Computed values

Compound; Space group; Method; Formation energy [eV per atom]
CuRh2Zn; I-4m2; r2SCAN meta-GGA; -0.12
CdHg3ZnS5; R3m, #160; AM05; -0.33